Calculated properties

Al at the Σ9 symmetric tilt grain boundary with [1-10] tilt axis and (221) habit plane in fcc Ir, substituting on the most open Ir site, one solute atom per 0.89 nm² by DFT (r2SCAN) (remark: this method missed its lab check) -> energy of the segregated solute minus that of the solute on a substitutional site in bulk Ir -0.03 eV
elimination of neutral NH3 from gaseous AlCl(NH3)⁻ (a loosely bound anionic complex) to form AlCl⁻ by ωB97M-V//ωB97X-D3(BJ) (remark: not checked against measurements; the ion is at best metastable; a dipole-bound anion wouldn't show in this basis) -> 0 K dissociation energy 0.19 eV
amorphous InGaZnO_x (In/Ga/Zn molar ratio 1/2/1), O atom (neighbours Ga at 1.91 Å (which has 4 O), Ga at 1.94 Å (4 O), In at 2.27 Å (6 O), In at 2.32 Å (5 O); 3.5 Å from the defect) at an O vacancy (charge +1; the missing O was bonded to 1 In, 1 Ga and 1 Zn; nearest metals Ga at 1.9 Å, Zn at 2.0 Å, In at 2.6 Å, In at 3.1 Å and Ga at 3.4 Å) by LAK on r2SCAN geometries (remark: a learned potential made the glass; this form is never the stable one in HSE06) -> site-projected s spin magnetisation (PAW sphere) 0.008 electrons, l = 1 projected spin population in the atom's PAW augmentation sphere 0.054 electrons
InGaZnO4 in a low-density amorphous state at 4.75 g/cm³, In atom (with a share of the trapped electrons; neighbours O at 2.01, 2.18 and 2.21 Å; nearest metal In at 2.77 Å; 2.19 Å from the defect) at an O vacancy (charge 0; the missing O was bonded to 2 In and 1 Zn; nearest metals In at 2.1 Å, In at 2.2 Å, Zn at 2.5 Å, Zn at 2.8 Å and Zn at 3.6 Å) by HSE06 on r2SCAN geometries (remark: such values missed their lab check, which had only other elements; a learned potential made the glass) -> ¹¹⁵In quadrupolar coupling constant C_Q -403 MHz, quadrupolar asymmetry 0.77
2H-WS2 (P63/mmc, no. 194), Ag(W) defect, in the growth that favours it most, with chemical potentials relative to the elements of -0.12 eV for Ag and -2.59 eV for W by r2SCAN+rVV10 with HSE06 band edges (remark: a lower state may be missing; not checked against measurements) -> defect formation energy at the valence band maximum (q = -2) 5.95 eV, defect formation energy at the valence band maximum (q = -3) 7.70 eV
AlMe2(OiPr) adsorbed on α-cristobalite SiO2(101) with 4.9 Si-CH3 per nm², coverage 0.61 per nm², intact by rev-vdW-DF2//r2SCAN+rVV10 (remark: not checked against measurements; counts from the monomer, though the vapour can be largely dimers) -> electronic adsorption energy ΔE_ads, exothermic negative -0.44 eV
amorphous In-Ga-Zn oxide (In:Ga:Zn = 2:1:1), O atom (bonded to 2 In, 1 Ga and 1 Zn; to 1 In, 1 Ga and 1 Zn without the defect; 4.00 Å from the defect) at interstitial H (charge -1; as a hydroxyl; nearest metals In at 2.6 Å, In at 2.7 Å, Zn at 2.8 Å, Ga at 2.8 Å and Zn at 3.2 Å) by DFT (r2SCAN) (remark: such values missed their lab check; a learned potential made the glass; it may ionize in a larger cell; metals trap two of the electrons, and in HSE06 such forms are almost never as stable as charge +1) -> ¹⁷O NMR quadrupolar coupling parameter C_Q -2.79 MHz, quadrupolar asymmetry 0.85
Ru(0001) slab with an ordered (2×2) overlayer of O adatoms in threefold hcp positions (¼ monolayer), O atom (in CH3O3S; bonded to S, and to Ru of the surface; one of 3 alike) of reacted MeSO3H (split into CH3O3S (on Ru) and H (on O)), coverage 0.99 per nm² by r2SCAN ΔSCF on r2SCAN+rVV10 geometries (remark: its lab check passed, but had no case like this; other products may be lower) -> O 1s binding energy (referenced to the Fermi level, calibrated to one measured line) 532.20 eV
gas-phase reaction WO2Cl2 + SiH3N(CH3)2 → WO2(N(CH3)2)Cl + SiH3Cl by ωB97M-V//ωB97X-D3(BJ) -> Eckart transmission coefficient for the highest-energy transition state at 100 °C 1, Eckart transmission coefficient for the highest-energy transition state at 200 °C 1, Eckart transmission coefficient for the highest-energy transition state at 300 °C 1, Eckart transmission coefficient for the highest-energy transition state at 400 °C 1
W (110), bare, reaction [S]* + Mo(PhEt)2 → [S]Mo(PhEt)* + PhEt (Mo(PhEt)2 = bis(ethylbenzene)molybdenum) at a full inhibitor layer of butanethiol (bound by BuSH → C4H9* + S* + ½ H2; 2.7 per nm²), 1.48 nm² cell by optB88-vdW//r2SCAN+rVV10 (remark: not checked against measurements; a structure isn't fully relaxed; from a constrained structure, not a true saddle) -> transition-state level, with the zero of energy at the separated reactants 1.22 eV
Ni2Al3 (P-3m1), antisite disorder, long-range order parameter 0.00, where 1 is ordered and 0 random, atoms at rest, averaged over directions by PBEsol + Kubo-Greenwood (remark: not checked against measurements; the lattice partly rebuilt itself on relaxing; a cell changed shape, which a film might not allow) -> ρ_0 104 uOhm cm
loss of one Br atom from adsorbed AlBrI3 to the surface, forming AlI3* and Br*, on Al-terminated Al3Ti(110) by rev-vdW-DF2 (remark: this method puts whole depositions too far uphill) -> surface reaction energy ΔE, each adsorbate in its own cell -0.94 eV
SH on Se's site in free-standing monolayer InSe by hybrid DFT (HSE06) (remark: depends on the cell's size; one charge is never the lowest in HSE06 (negative U); such values missed their lab check) -> (1-/0) CTL above the VBM 1.48 eV, (1-/0) CTL below the CBM 0.78 eV, vacuum-aligned ε(0/-1) -4.95 eV
amorphous GaZnO_x (Ga/Zn = 1/1), Ga atom (bonded to 4 O; 3.88 Å from the defect) at interstitial H (charge -1; as H on metal; nearest metals Zn at 1.7 Å, Zn at 1.9 Å, Zn at 2.3 Å, Zn at 2.8 Å and Zn at 3.0 Å) by DFT (r2SCAN) (remark: such values missed their lab check; a learned potential made the glass; usually not the lowest form at this charge; includes a lasting rearrangement of the glass) -> C_Q(⁷¹Ga) -19.1 MHz, quadrupolar asymmetry 0.85
Hacac adsorbed on Co/Si-terminated CoSi(100), Hacac: acetylacetone (enol) by detailed balance with unit sticking on r2SCAN+rVV10//rev-vdW-DF2 (remark: the same calculation in rev-vdW-DF2 missed its lab check on binding energies; the slab's lower magnetic state isn't used) -> log10 k_des (s⁻¹) at 200 °C -0.1, log10 k_des (s⁻¹) at 300 °C 3.3, log10 k_des (s⁻¹) at 400 °C 5.6
gas-phase reaction Ag(hfac)(OH2) → Ag(hfac) + H2O, hfac: hexafluoroacetylacetonato by a collision-limit estimate on ωB97M-V//PBE0-D3(BJ) (remark: not checked against measurements) -> log10 of an upper bound on the high-pressure rate constant in s⁻¹ at 200 °C 10.2, log10 of an upper bound on the high-pressure rate constant in s⁻¹ at 300 °C 11.3, log10 of an upper bound on the high-pressure rate constant in s⁻¹ at 400 °C 12.0
CH3CHNCH3(ads) on RhAl(110) with Al/Rh termination by rev-vdW-DF2 (remark: this method missed its lab check) -> adsorbate binding energy (negative = attractive) -1.16 eV, formation energy E_f with respect to gaseous CH4, NH3 and H2 2.30 eV
bare, unpassivated (-111) surface of the monoclinic polymorph of HfO2, intact adsorbed SiMe3(NHSiMe3), coverage 0.76 per nm² by r2SCAN on r2SCAN+rVV10 geometries (remark: at best metastable, as a reacted form is lower) -> ΔVL on adsorption with respect to the adsorbate-free substrate -0.99 eV
Si substituting for Al at the coincidence interface of Al-terminated θ-CuAl2(001) with O-terminated α-quartz SiO2(0001), substituting for Al 1.0 Å from the interface plane, one solute atom per 1.08 nm², matched at 3:5 surface cells, rotated by 15°, SiO2 strained by 3.5% and -0.4% by DFT (r2SCAN) (remark: not checked against measurements; an idealized interface, with no sites tried inside the SiO2; the partner has distorted) -> energy of the segregated solute minus that of the solute on a substitutional site in bulk CuAl2 -0.05 eV
A-type La2O3, H(i) defect, net spin 1 μB at charge 0 and 0 μB at charge -1, in a metastable form at charge 0 by DD-r2SCAN (remark: one charge is never the lowest (negative U); the host also self-traps holes; such barriers missed their lab check, and real ones can be far lower) -> nonradiative hole capture barrier in the Marcus approximation, charge state -1 before capture 0.17 eV
amorphous InGaO_x (In/Ga = 3/1), O atom (bonded to 4 In at 2.11 to 2.32 Å), defect-free, quenched sample 4 by r2SCAN with semicore states (remark: such values missed their lab check; a learned potential made the glass) -> ¹⁷O NMR quadrupolar coupling parameter C_Q -1.50 MHz
a single Mo adatom on two layers of pseudomorphic Pd on Mo(110) by DFT-PBEsol (remark: the same calculation in r2SCAN+rVV10 missed its lab check on metal adatoms; a lower site may have been missed; the adatom is metastable, as it's lower once it enters or rearranges the surface; the adatom is partly embedded, or the surface buckles under it; the added element's arrangement is assumed) -> energy change on adsorbing an isolated atom on the surface (negative if bound) -5.159 eV
gaseous Se(vinyl)⁺, rearranged, cation of: vinylselenium by ωB97M-V//ωB97X-D3(BJ) (remark: a ground state's spin is unsure) -> ground-state 2S + 1 value 1
monoclinic (P21/c) ZrO2 with La on 6.25% of the cation sites, Ge on 3.12% of the cation sites and compensating vacancies on 1.56% of the O sites, stress-free, one quasi-random Zr29La2GeO63 cell by r2SCAN+rVV10 (remark: not checked against measurements) -> ⟨ε_∞⟩ 4.80